Simulation summary

At the PBE level, a (10-10) slab of lead tin sulfide PbSnS2 in R-3m, No. 166 (6.0-Å-thick slab) shows a VBM depth below vacuum of 4.53 eV.